compound  symmetry  functional  remark  calculated band gap [eV]  lab value
RhAsS  P213  an optimally tuned hybrid with spin-orbit coupling  -  1.53  RhAsS (phase not stated): band gap 1.2 eV
rubidium magnesium mercury bromide Rb2MgHgBr6  C2/m  hybrid DFT (HSE06)  -  2.96  -
rubidium telluride (Rb2Te)  R-3  an optimally tuned hybrid with spin-orbit coupling  -  3.06  Rb2Te (phase not stated): band gap 3.3 eV
chromium monogermanide (CrGe)  P213  DFT (r2SCAN)  -  0.00  -
nickel tin carbide Ni3SnC  Pm-3m  DFT (r2SCAN)  -  0.00  -
thallium samarium telluride TlSmTe2  R-3m  r2SCAN+rVV10  4f levels left out  0.69  -
YAuCd  P-62m  DFT (r2SCAN)  -  0.00  -
Rh-In compound RhIn  P6/mmm  DFT (r2SCAN)  -  0.00  -